Computed values

| compound | symmetry | system | theory | remark | surface formation energy [J m⁻²] |
|---|---|---|---|---|---|
| SrLuCuS$_{3}$ | Cmcm | (001) slab | r2SCAN meta-GGA | - | 0.7 |
| CaLu$_{7}$Bi$_{8}$O$_{32}$ | P1 | (11$\bar{3}$) slab | r2SCAN meta-GGA | may be polar | 0.9 |
| alpha-ThSi$_{2}$ | - | (103) slab | r2SCAN meta-GGA | - | 0.9 |
| La$_{8}$Sc$_{7}$SbO$_{24}$ | P$\bar{1}$ | (02$\bar{3}$) slab | r2SCAN meta-GGA | - | 1.0 |